Calculated properties

MS-PBEl predicts that PrMn₂Ge₂ in I4/mmm has a calculated energy gap of 0.0 eV.
HSE06+D3(BJ) gives Sb₄SeSTe₄ in Pm an excess enthalpy over a mechanical mixture of P2/m Sb₂SeTe₂ and P2/m Sb₂STe₂ of 0.224 meV/atom.
vdW-DF3-opt1 predicts that the (112̄0) MoN₂ surface in P6̄m2 (film 14.4 angstroms in thickness) has a work function φ of 3.7 eV.
LDA gives a neutral Hg vacancy (site 3 of 3) in CdHg5S6 in P1 (24-atom cell) a total magnetization of the cell of 0.001 μ_B and a largest local magnetic moment (spin contribution) of 0.000 μ_B.
PBEsol gives Br substituting for O in rock-salt SrO in Fm-3m (1 in 16) (remark: doubtful: the moment doesn't fit the electron count, so bands are partly filled on this k-mesh) a calculated max. energy gap near EF of 2.908 eV and a calculated energy gap between occupied and unoccupied states of 0.000 eV. Measurements on undoped SrO (NaCl type, Fm-3m) find a band gap of 6.0 eV (approximate).
r2SCAN predicts that the (110) surface of Ba2SeTe in P4/mmm (6.8 Å film) has an E_surf of 0.3 J/m^2.
HSE06 predicts that Ti₃Pt₂NiSi₃ in P3m1 has a calculated max. energy gap near EF of 1.357 eV and a calculated energy gap between occupied and unoccupied states of 1.357 eV.
PBEsol gives a (001) film of CaZnSn (about 8 Å thick (on the ordered crystal's own axes), with La for the outermost Ca) a work function φ of 2.5 eV.
LDA gives the (1 0 0) InPS₂Se₂ surface in C2 (film 14.7 angstroms in thickness) a calculated lowest direct bandgap of 1.607 eV.
PBEsol predicts that Pb₃Sn₂Se₂Te₃ in R3m has a formation energy of -0.4 eV/atom.
Stillinger-Weber (force field) predicts that CdHgZn₂Se₄ in Pm has a Debye temperature from elastic constants of 231.9 K.
PBEsol gives the point defect Bi_Nb in NbTe₄ in C2/c (substitution level 1/6) a unit-cell edge length a of 9.188 Å, a b-axis lattice constant of 9.217 Å, a unit-cell parameter c of 6.974 Å, an average nearest-neighbor distance at the 8-coordinate dopant site of 3.133 Å and a ΔV_atom/V_atom of 3.085 %.
PET-OMat-S (machine-learned potential) gives TiMnRuAl in F4̄3m a softest optical mode frequency at q = 0 (negative if unstable) of 205.5 1/cm.
HSE06 predicts that the (0 0 1) PtCu₃Zn surface in C2/m (film 16.5 angstroms in thickness) (remark: doubtful: it includes the strain energy of another functional's geometry) has an E_surf of 1.3 J/m^2.
HSE06 gives the neutral point defect Hᵢ in ordered AlP₀.₅As₀.₅ in P1 (periodic cell with 32 atoms) a calculated max. energy gap near EF of 1.081 eV, a calculated energy gap between occupied and unoccupied states of 0.309 eV and a largest local magnetic moment (spin contribution) of 0.218 μ_B.
MACE-MPA-0 (machine-learned potential) gives AgAuTa₂S₆ in C2/m a V/N of 19 Å³ per atom.